compound & space group & system & functional & remark & lowest stable net charge [e] \\
\hline
orthorhombic silicon carbodiimide nitride & No. 41 & copper atom occupying a carbon lattice site & DD-RSH-CAM & the carriers may be the host's own; a charge may not be stable; this method missed its lab check & -3 \\
C-type lanthanum oxide & - & interstitial copper & hybrid DFT (HSE06) & a lower state may be missing; the carriers may be the host's own; a charge may not be stable; a further charge may be stable; this method missed its lab check & -1 \\
cubic Mg1 Se4 Zn3 & No. 215 & interstitial silicon, ordered alloy & hybrid DFT (HSE06) & a lower state may be missing; this method missed its lab check & 0.00 \\
monoclinic Al7 Ga1 N8 & No. 8 & carbon atom occupying a nitrogen lattice site, ordered alloy structure, 2a position with a local environment of 3 Al and 1 Ga, site–neighbour distances averaging 1.91 Å & hybrid DFT (HSE06) & not checked against measurements & -1 \\